{"formula": "ZnNi₃Al₂O₈", "sg": "No. 8", "xc": "r2SCAN+U", "density [g/cm³]": 5.23, "total density of states (TDOS) at E_F [per eV per atom]": 0.344}
{"formula": "NaAgI2", "sg": "R-3m", "xc": "r2SCAN", "density [g/cm³]": 5.12, "E_compound − E_competing phases [meV/atom]": 36, "cohesive energy of the solid [eV per atom]": 2.48}